| Crystal | Space group | Method | Bulk modulus (Reuss bound) at 300 K calculated with r²SCAN [GPa] |
|---|---|---|---|
| cubic CoPt3 | Pm-3m | r2SCAN, Reuss's bound at 300 K | 232.5 |
| tetragonal Y5Si2B8 | P4/mbm | r2SCAN, Reuss's bound at 300 K | 120.7 |
| hexagonal FeB2 | P6/mmm | r2SCAN, Reuss's bound at 300 K | 192.1 |
| tetragonal CrNiAl2 | P4/mmm | r2SCAN, Reuss's bound at 300 K | 117.3 |
| monoclinic PtGa2O5 | C2/m | r2SCAN, Reuss's bound at 300 K | 94.1 |
| monoclinic SrCa3Sn4O12 | Pm | r2SCAN, Reuss's bound at 300 K | 157.7 |
| L12 CrNi3 | - | r2SCAN, Reuss's bound at 300 K | 181.4 |
| cubic Cs2HgPdF6 | Fm-3m | r2SCAN, Reuss's bound at 300 K | 61.7 |